Ru(acac)2(a) + O(a) = Ru(acac)(a) + CH3C(O)2CHC(CH3)O(a) on Ru(10-11), acac: acetylacetonate
functional: harmonic transition-state theory on RPBE//rev-vdW-DF2
remark: the path may rise further; a much lower path may exist; only an estimate, as no saddle converged
log10 of the forward rate constant in s⁻¹ (200 °C, per site at unit coverages): -11.5
log10 of the forward rate constant in s⁻¹ (300 °C, per site at unit coverages): -7.3
log10 of the forward rate constant in s⁻¹ (400 °C, per site at unit coverages): -4.3

splitting of chemisorbed CH2N into adsorbed CH2 and a nitrogen adatom on Al-terminated NiAl(100)
functional: harmonic transition-state theory on RPBE//rev-vdW-DF2
log10 of the forward rate constant in s⁻¹ (200 °C): -0.8
log10 of the forward rate constant in s⁻¹ (300 °C): 1.7
log10 of the forward rate constant in s⁻¹ (400 °C): 3.4
log10 of the backward rate constant in s⁻¹ (300 °C, per site at unit coverages): -7.7

the reaction SiH3Cl* → SiH2Cl* + H* on Si-terminated Mo3Si(110) precovered with 3.7 N(CH3)2 per nm², 1.35 nm² cell
functional: harmonic transition-state theory on r²SCAN+rVV10//rev-vdW-DF2
remark: the same calculation in rev-vdW-DF2 missed its lab check on clean surfaces' barriers; an adsorbed state may be short-lived; the layer rearranges into a higher form than its reference, and a lower one may exist; the search may have missed a lower arrangement of the layer
log10 of the forward rate constant in s⁻¹ (200 °C): 10.5
log10 of the forward rate constant in s⁻¹ (300 °C): 11.0
log10 of the forward rate constant in s⁻¹ (400 °C): 11.4

elementary step HCO* + * → CH* + O* on Ir(100)
functional: harmonic transition-state theory on optB88-vdW//rev-vdW-DF2
remark: the same calculation in rev-vdW-DF2 missed its lab check on barriers
log10 of the forward rate constant in s⁻¹ (200 °C): 6.9
log10 of the forward rate constant in s⁻¹ (300 °C): 8.0
log10 of the forward rate constant in s⁻¹ (400 °C): 8.8
log10 of the backward rate constant in s⁻¹ (300 °C, per site at unit coverages): 5.2

reaction MoO(PhMe)* → MoO* + PhMe* on Mo(110)
functional: harmonic transition-state theory on r²SCAN+rVV10//rev-vdW-DF2
remark: the same calculation in rev-vdW-DF2 missed its lab check on barriers; an adsorbate's ring lies on the surface, and has nearly left its metal; the saddle has no imaginary mode on a rigid slab
log10 of the forward rate constant in s⁻¹ (200 °C): 2.3
log10 of the forward rate constant in s⁻¹ (300 °C): 4.1
log10 of the forward rate constant in s⁻¹ (400 °C): 5.4

cleavage of Si3H8* into SiH3SiH2SiH2* and H* on the (111) face of Ni/Si-terminated NiSi predosed with 1.9 Me-amd per square nanometre, 1.54 nm² cell, Me-amd: N,N'-dimethylacetamidinate
functional: harmonic transition-state theory on RPBE//rev-vdW-DF2
remark: the layer rearranges into a higher form than its reference, and a lower one may exist; an adsorbed state may be short-lived; it may split as it lands; the search may have missed a lower arrangement of the layer; the saddle is mainly another motion than the bond's breaking; may be too fast, as any rise to the separated fragments isn't counted; a reactant or product has no intact minimum; the reactant is unbound in this method, so this means little
log10 of the forward rate constant in s⁻¹ (200 °C): 8.4
log10 of the forward rate constant in s⁻¹ (300 °C): 9.0
log10 of the forward rate constant in s⁻¹ (400 °C): 9.4

MoCl5* + SiCl3* → MoCl4* + SiCl4* on the Si-terminated hexagonal MoSi2(10-11) surface
functional: harmonic transition-state theory on RPBE//rev-vdW-DF2
remark: the surface itself rearranges; further bonds break past the saddle
log10 of the forward rate constant in s⁻¹ (200 °C, per site at unit coverages): 1.6
log10 of the forward rate constant in s⁻¹ (300 °C, per site at unit coverages): 3.6
log10 of the forward rate constant in s⁻¹ (400 °C, per site at unit coverages): 5.0
log10 of the backward rate constant in s⁻¹ (300 °C, per site at unit coverages): -1.1

surface reaction SiHCl3_ad → SiCl3_ad + H_ad on Si-terminated NiSi2(111) in the presence of 8.7 coadsorbed Cl per nm², cell cross-section 1.15 nm^2
functional: harmonic transition-state theory on r²SCAN+rVV10//rev-vdW-DF2
remark: the same calculation in rev-vdW-DF2 missed its lab check on clean surfaces' barriers; the surface itself rearranges; the barrier may be too high, as the path starts above the reactants' lowest state; the layer rearranges into a higher form than its reference, and a lower one may exist; may be too fast, as any rise to the separated fragments isn't counted
log10 of the forward rate constant in s⁻¹ (200 °C): -17.1
log10 of the forward rate constant in s⁻¹ (300 °C): -11.9
log10 of the forward rate constant in s⁻¹ (400 °C): -8.2

reaction Ta(CH3)3Cl2* → Ta(CH3)3Cl* + Cl* on Al-terminated Al3Ta(110) precovered with 5.0 C2H5 per nm², cell cross-section 1.4 nm^2
functional: harmonic transition-state theory on RPBE//rev-vdW-DF2
remark: the barrier may be too high, as the path starts above the reactants' lowest state; the layer rearranges into a higher form than its reference, and a lower one may exist; may be too fast, as any rise to the separated fragments isn't counted; the reactant is unbound in this method, so this means little
log10 of the forward rate constant in s⁻¹ (200 °C): -4.4
log10 of the forward rate constant in s⁻¹ (300 °C): -1.3
log10 of the forward rate constant in s⁻¹ (400 °C): 0.9

the reaction RhH(PF3)4* → Rh(PF3)4* + H* on Rh(111) precovered with 5.7 CO per nm², 1.57 nm² cell
functional: harmonic transition-state theory on rev-vdW-DF2
remark: this method missed its lab check on clean surfaces' barriers; may be too fast, as any rise to the separated fragments isn't counted
log10 of the forward rate constant in s⁻¹ (200 °C): 10.7
log10 of the forward rate constant in s⁻¹ (300 °C): 11.0
log10 of the forward rate constant in s⁻¹ (400 °C): 11.3

reaction Ni(iPr-amd)2* → Ni(iPr-amd)* + iPr-amd* on Al-terminated Ni2Al3(10-11), iPr-amd: N,N'-diisopropylacetamidinate
functional: harmonic transition-state theory on r²SCAN+rVV10//rev-vdW-DF2
remark: the same calculation in rev-vdW-DF2 missed its lab check on barriers
log10 of the forward rate constant in s⁻¹ (200 °C): 6.5
log10 of the forward rate constant in s⁻¹ (300 °C): 7.7
log10 of the forward rate constant in s⁻¹ (400 °C): 8.6
log10 of the backward rate constant in s⁻¹ (300 °C, per site at unit coverages): -5.8
log10 of the reaction probability per collision from the gas (300 °C): 0.0

elementary step Al(C2H5)2* + RuCl2(CO)3* → Al(C2H5)2Cl* + RuCl(CO)3* on Al/Ru-terminated RuAl(110)
functional: harmonic transition-state theory on r²SCAN+rVV10//rev-vdW-DF2
remark: the same calculation in rev-vdW-DF2 missed its lab check on barriers; a much lower path may exist; only an estimate, as no saddle converged; the slab's lower magnetic state isn't used
log10 of the forward rate constant in s⁻¹ (200 °C, per site at unit coverages): -2.3
log10 of the forward rate constant in s⁻¹ (300 °C, per site at unit coverages): 0.3
log10 of the forward rate constant in s⁻¹ (400 °C, per site at unit coverages): 2.1
log10 of the backward rate constant in s⁻¹ (300 °C, per site at unit coverages): -7.3

the reaction N(CH3)2* → CH3NCH2* + H* on Si-terminated TaSi2(10-12) precovered with 11.8 Si per nm², 1.53 nm² cell
functional: harmonic transition-state theory on RPBE//rev-vdW-DF2
log10 of the forward rate constant in s⁻¹ (200 °C): -3.2
log10 of the forward rate constant in s⁻¹ (300 °C): -0.5
log10 of the forward rate constant in s⁻¹ (400 °C): 1.5
log10 of the backward rate constant in s⁻¹ (300 °C, per site at unit coverages): -1.3

reaction cyclo[CCCHCHCHCH]* → cyclo[CCCCHCHCH]* + H* on Si-terminated tetragonal WSi2(112) precovered with 14.5 Si per nm², cell cross-section 1.24 nm^2
functional: harmonic transition-state theory on rev-vdW-DF2
remark: this method missed its lab check on clean surfaces' barriers; the surface itself rearranges; an adsorbed state may be short-lived; the barrier may be far too high, as the path may not begin at the reactant's lowest pose; the search may have missed a lower arrangement of the layer
log10 of the forward rate constant in s⁻¹ (200 °C): -8.7
log10 of the forward rate constant in s⁻¹ (300 °C): -5.0
log10 of the forward rate constant in s⁻¹ (400 °C): -2.3

surface reaction PH(ads) → H(ads) + P(ads) on Pt(111)
functional: harmonic transition-state theory on RPBE//rev-vdW-DF2
remark: the saddle is mainly another motion than the bond's breaking
log10 of the forward rate constant in s⁻¹ (200 °C): 8.1
log10 of the forward rate constant in s⁻¹ (300 °C): 9.0
log10 of the forward rate constant in s⁻¹ (400 °C): 9.7
log10 of the backward rate constant in s⁻¹ (300 °C, per site at unit coverages): 4.3

the reaction Al(N(CH3)2)(MeCp)* → Al(MeCp)* + N(CH3)2* on Al-terminated D023-ZrAl3(110)
functional: harmonic transition-state theory on optB88-vdW//rev-vdW-DF2
remark: the same calculation in rev-vdW-DF2 missed its lab check on barriers
log10 of the forward rate constant in s⁻¹ (200 °C): 5.0
log10 of the forward rate constant in s⁻¹ (300 °C): 6.4
log10 of the forward rate constant in s⁻¹ (400 °C): 7.5
log10 of the backward rate constant in s⁻¹ (300 °C, per site at unit coverages): 5.6

reaction Hf(NH2)Cp2Cl* → Hf(HCl)Cp2(NH)* on Hf/N-terminated HfN(100)
functional: harmonic transition-state theory on optB88-vdW//rev-vdW-DF2
remark: the same calculation in rev-vdW-DF2 missed its lab check on barriers; the barrier may be far too high, as the path may not begin at the reactant's lowest pose; the path's real top is probably higher; probably too high; only an estimate, as no saddle converged; a reactant or product has no intact minimum
log10 of the forward rate constant in s⁻¹ (200 °C): -27.0
log10 of the forward rate constant in s⁻¹ (300 °C): -19.6
log10 of the forward rate constant in s⁻¹ (400 °C): -14.3

CH3CH2CCHCHCHCH(a) → CH3CH2CCHCCHCH(a) + H(a) on CoSi2(110)-Co/Si
functional: harmonic transition-state theory on r²SCAN+rVV10//rev-vdW-DF2
remark: the same calculation in rev-vdW-DF2 missed its lab check on barriers
log10 of the forward rate constant in s⁻¹ (200 °C): 10.0
log10 of the forward rate constant in s⁻¹ (300 °C): 10.7
log10 of the forward rate constant in s⁻¹ (400 °C): 11.1
log10 of the backward rate constant in s⁻¹ (300 °C, per site at unit coverages): 1.7

reaction ScCp2* + H* → Sc(Cp)* + CpH* on Sc/Si-terminated ScSi(010) (axes c < a < b)
functional: harmonic transition-state theory on RPBE//rev-vdW-DF2
remark: the path's real top is probably higher; only an estimate, as no saddle converged
log10 of the forward rate constant in s⁻¹ (200 °C, per site at unit coverages): -13.5
log10 of the forward rate constant in s⁻¹ (300 °C, per site at unit coverages): -8.8
log10 of the forward rate constant in s⁻¹ (400 °C, per site at unit coverages): -5.5
log10 of the backward rate constant in s⁻¹ (300 °C, per site at unit coverages): 6.4

reaction Ti(cyclo[CCHCHCHCHCH])(C6H6)* → Ti(C6H6)* + cyclo[CCHCHCHCHCH]* on Si/Ti-terminated C54-TiSi2(131) (axes a < b < c)
functional: harmonic transition-state theory on rev-vdW-DF2
remark: this method missed its lab check on barriers
log10 of the forward rate constant in s⁻¹ (200 °C): 4.7
log10 of the forward rate constant in s⁻¹ (300 °C): 6.1
log10 of the forward rate constant in s⁻¹ (400 °C): 7.1
log10 of the backward rate constant in s⁻¹ (300 °C, per site at unit coverages): 4.1

the reaction MoOI4* → MoI4* + O* on Si-terminated Mo5Si3(110)
functional: harmonic transition-state theory on rev-vdW-DF2
remark: this method missed its lab check on barriers; the barrier may be far too high, as the path may not begin at the reactant's lowest pose
log10 of the forward rate constant in s⁻¹ (200 °C): 4.2
log10 of the forward rate constant in s⁻¹ (300 °C): 5.7
log10 of the forward rate constant in s⁻¹ (400 °C): 6.8
log10 of the backward rate constant in s⁻¹ (300 °C, per site at unit coverages): 3.0
log10 of the reaction probability per collision from the gas (300 °C): 0.0

*AlH(CH3)2 decomposition to *AlH(CH3) + *CH3 over the Al-terminated (110) facet of Al3Ti already covered by 8.6 Br adatoms per nm², cell cross-section 1.4 nm^2
functional: harmonic transition-state theory on optB88-vdW//rev-vdW-DF2
remark: the same calculation in rev-vdW-DF2 missed its lab check on clean surfaces' barriers; the surface itself rearranges; the layer rearranges into a lower form than its reference; an adsorbed state may be short-lived; the layer has a lower arrangement that the search missed; the barrier may be far too high, as the path may not begin at the reactant's lowest pose; counts from the reactant's rearranged layer; may include a further rebuilding of the surface; only an estimate, as no saddle converged
log10 of the forward rate constant in s⁻¹ (200 °C): -4.5
log10 of the forward rate constant in s⁻¹ (300 °C): -1.8
log10 of the forward rate constant in s⁻¹ (400 °C): 0.1

reaction Cu(hfac)(cod)* → Cu(cyclo[CH2CH2CHCHCH2CHCHCH])(hfac)* + H* on Al-terminated θ-CuAl2(001) precovered with 3.8 CH3 per nm², 1.83 nm² cell, cod: 1,5-cyclooctadiene, hfac: hexafluoroacetylacetonate
functional: harmonic transition-state theory on optB88-vdW//rev-vdW-DF2
remark: the same calculation in rev-vdW-DF2 missed its lab check on clean surfaces' barriers; the surface itself rearranges; a bond is so stretched that an adsorbate may be little more than its pieces; an adsorbed state may be short-lived; it may split as it lands; the search may have missed a lower arrangement of the layer; may be too fast, as any rise to the separated fragments isn't counted
log10 of the forward rate constant in s⁻¹ (200 °C): -3.7
log10 of the forward rate constant in s⁻¹ (300 °C): -0.7
log10 of the forward rate constant in s⁻¹ (400 °C): 1.4

reaction HCl* → Cl* + H* on Si-terminated IrSi(011) (axes b < a < c) precovered with 5.1 OH per nm², cell cross-section 1.57 nm^2
functional: harmonic transition-state theory on optB88-vdW//rev-vdW-DF2
remark: the same calculation in rev-vdW-DF2 missed its lab check on clean surfaces' barriers
log10 of the forward rate constant in s⁻¹ (200 °C): 11.6
log10 of the forward rate constant in s⁻¹ (300 °C): 11.7
log10 of the forward rate constant in s⁻¹ (400 °C): 11.8
log10 of the backward rate constant in s⁻¹ (300 °C, per site at unit coverages): 6.8

reaction Sc(Me-amd)Cp2* → Sc(cyclo[CCHCHCHCH])(Me-amd)(Cp)* + H* on Al/Sc-terminated Al3Sc(111) precovered with 2.0 (Cp) per nm², 2.03 nm² cell, Me-amd: N,N'-dimethylacetamidinate
functional: harmonic transition-state theory on rev-vdW-DF2
remark: this method missed its lab check on clean surfaces' barriers; may be too fast, as any rise to the separated fragments isn't counted
log10 of the forward rate constant in s⁻¹ (200 °C): 0.4
log10 of the forward rate constant in s⁻¹ (300 °C): 2.4
log10 of the forward rate constant in s⁻¹ (400 °C): 3.9